Simulation summary

Si(110) with adsorbed H covering the rest of the surface, band of the rock of PH2 bonded to Si (one mode per cell) at the reacting site after the step PH3(g) → PH2* + H* (at two bonded surface atoms (bare Si and bare Si)), 1.3 nm² cell | r2SCAN+rVV10 (remark: not checked against measurements; the product may have lower forms) | infrared intensity I_⊥ (per cell, field perpendicular to the surface plane): 0.1 km/mol
hydroxylated monoclinic HfO2(-111) slab carrying 2.3 bridging and 2.3 terminal OH groups per square nanometer, band of the rock of CH3 bonded to Al (mixed with the rock of CH3 bonded to Al and Hf; 2 modes per cell) at the reacting site after the step O-H* + AlMe3 → O-AlMe2* + CH4, 1.3 nm² cell | DFT (PBEsol) (remark: not checked against measurements; the product may have lower forms) | infrared intensity I_⊥ (per cell, field perpendicular to the surface plane): 34 km/mol
clean (110) surface of molybdenum, band of the bend of SiH bonded to three Mo (the lower in wavenumber of 2 such; one mode per cell) at the reacting site before the step SiH3* → SiH2* + H* (earlier: SiH4 dissociates at its bond to H), 1.1 nm² cell | r2SCAN+rVV10 (remark: not checked against measurements) | infrared intensity I_⊥ (per cell, field perpendicular to the surface plane): 1.1 km/mol
a-InGaZnO4 with 6.9 surface OH sites per nm², band of the O-H stretch of weakly hydrogen-bonded OH bonded to Ga and W (one mode per cell) at the reacting site after the step O-WF5* + H2O → O-WF4(OH)* + HF (earlier: WF6 binds at O-H and loses F as HF), 1.2 nm² cell | r2SCAN+rVV10 (remark: not checked against measurements; one small patch, and a learned potential made the glass; the product may have lower forms) | infrared intensity I_⊥ (per cell, field perpendicular to the surface plane): 56 km/mol
α-cristobalite SiO2(101) surface with 4.9 single silanol groups per nm², band of the symmetric C-H stretch of CH3 bonded to C (one mode per cell) at the reacting site after the step Hf-O-H* + ZnEt2 → Hf-O-ZnEt* + C2H6 (earlier: HfCl4 binds at O-H and loses Cl as HCl, then H2O replaces the grafted group's Cl with OH, releasing HCl (three times)), 1.6 nm² cell | rev-vdW-DF2 (remark: not checked against measurements; the product may have lower forms) | infrared intensity I_⊥ (per cell, field perpendicular to the surface plane): 3.0 km/mol
hydroxylated α-Al2O3(0001), with 15.3 bridging OH per nm², band of the torsion of CH3 bonded to Si (mixed with the skeletal bend at OH bonded to two Al; skeletal bend at Al bonded to six O; 4 modes per cell) at the reacting site before the step O-SiMe3* + Al2Me6 → O-Al2Me5* + SiMe4 (earlier: SiMe3(NMe2) binds at O-H and loses NMe2 as HNMe2), 1.4 nm² cell | DFT (PBEsol) (remark: not checked against measurements; less sure, as it couples to atoms that were held) | infrared intensity I_⊥ (per cell, field perpendicular to the surface plane): 4.7 km/mol
bare Rh(111), band of the O-C stretch of CH3 bonded to O (one mode per cell) at the reacting site before the step OMe* → O* + CH3* (earlier: OMe is adsorbed alone), 1.0 nm² cell | r2SCAN+rVV10 (remark: not checked against measurements) | infrared intensity I_⊥ (per cell, field perpendicular to the surface plane): 57 km/mol
AlN(10-10) slab with a single H adsorbed on every top-layer N and a single OH on every top-layer Al, band of the bend of OH bonded to Al and Hf (the higher in wavenumber of 2 such; one mode per cell) at the reacting site after the step O-H* + Hf(NMe2)4 → O-Hf(NMe2)3* + HNMe2, 0.9 nm² cell | DFT (PBEsol) (remark: not checked against measurements; the product may have lower forms; rough, from few k-points) | IR intensity per cell summed over both in-plane directions: 170 km/mol
(0001) face of beta-Si3N4 carrying 6.0 NH2 sites and 6.0 NH sites per nm², band of the symmetric N-H stretch of weakly hydrogen-bonded NH2 bonded to Hf and Si (the lower in wavenumber of 2 such; one mode per cell) at the reacting site after the step N-HfCl2(NH2)* + NH3 → N-HfCl(NH2)2* + HCl (earlier: HfCl4 binds at N-H and loses Cl as HCl, then NH3 replaces the grafted group's Cl with NH2, releasing HCl), 1.5 nm² cell | r2SCAN+rVV10 (remark: not checked against measurements; the product may have lower forms) | infrared intensity I_⊥ (per cell, field perpendicular to the surface plane): 25 km/mol
GaN(10-10) slab with a single H adsorbed on every top-layer N and a single NH2 on every top-layer Ga, band of the N-H stretch of hydrogen-bonded NH2 bonded to Ga (one mode per cell) at the reacting site after the step N-H* + HfCl4 → N-HfCl3* + HCl, 1.0 nm² cell | rev-vdW-DF2 (remark: not checked against measurements; the product may have lower forms) | infrared intensity I_⊥ (per cell, field perpendicular to the surface plane): 0.6 km/mol
dimerized Ge(100)-(2×1) slab with one Ge–OH and one Ge–H bond per dimer (all Ge–OH on the same side of the row), band of the symmetric N-C stretch of CH3 bonded to N (3 modes per cell) at the reacting site after the step O-H* + Hf(NMe2)4 → O-Hf(NMe2)3* + HNMe2, 1.3 nm² cell | DFT (PBEsol) (remark: not checked against measurements; another conformer than in r2SCAN+rVV10; the product may have lower forms) | infrared intensity I_⊥ (per cell, field perpendicular to the surface plane): 7.8 km/mol
(2×2)-O/Ru(0001), 0.25 ML in hcp hollow sites, band of the C-C stretch of CH bonded to two C and Ru (mixed with the bend of CH bonded to two C and Ru; the highest in wavenumber of 4 such; 2 modes per cell) at the reacting site after the step RuCp2 → Ru(C5H5)* + C5H5*, 1.0 nm² cell | r2SCAN+rVV10 (remark: not checked against measurements; the product may have lower forms) | infrared intensity I_⊥ (per cell, field perpendicular to the surface plane): 0.1 km/mol
hydroxyl-terminated hexagonal La2O3(0001) with a surface OH density of 10.0 nm⁻², band of the bend of OH bonded to Hf and two La (the 4th highest in wavenumber of 4 such; one mode per cell) at the reacting site after the step O-HfCl3* + H2O → O-HfCl2(OH)* + HCl (earlier: HfCl4 binds at O-H and loses Cl as HCl), 1.2 nm² cell | DFT (PBEsol) (remark: not checked against measurements; one of several forms of this termination; the product may have lower forms; less sure, as it couples to atoms that were held) | infrared intensity I_⊥ (per cell, field perpendicular to the surface plane): 6.4 km/mol
Ga2O3(010) (β phase, clean surface), band of the symmetric C-H stretch of CH3 bonded to Si (3 modes per cell) at the reacting site after the step SiMe3(NMe2) → SiMe3* + NMe2*, 1.4 nm² cell | rev-vdW-DF2 (remark: not checked against measurements; the product may have lower forms) | infrared intensity I_⊥ (per cell, field perpendicular to the surface plane): 1.7 km/mol
clean (111) surface of iridium, band of the skeletal bend at CH bonded to two C and Co (mixed with the bend of CH bonded to two C and Co; the higher in wavenumber of 2 such; one mode per cell) at the reacting site after the step CoCp(CO)2 → Co(C5H5)(CO)* + CO*, 1.0 nm² cell | DFT (PBEsol) (remark: not checked against measurements; the product may have lower forms) | infrared intensity I_⊥ (per cell, field perpendicular to the surface plane): 1.9 km/mol